Compound	System	Functional	Remark	log10 surface reaction rate constant (s⁻¹, from the adsorbed state, 300 °C)	log10 surface reaction rate constant (s⁻¹, from the adsorbed state, 400 °C)
OH-terminated α-cristobalite SiO2(101) with 4.9 OH nm⁻² as single silanols	reaction O-Ta(NtBu)(NEtMe)2* + H2O → O-Ta(NtBu)(NEtMe)(OH)* + HNEtMe (co-reactant's ligand exchange; following O-H* + Ta(NtBu)(NEtMe)3 → O-Ta(NtBu)(NEtMe)2* + HNEtMe; the grafted Ta is bonded to one O of the surface), lateral cell size 1.63 nm²	transition-state theory on HSE06-D3(BJ)//r2SCAN+rVV10	r2SCAN+rVV10 missed its lab check on barriers; a higher saddle may lie on the way; a lower path may exist; the products lie above the transition state; the reference surface relaxed to a lower form	6.8	7.5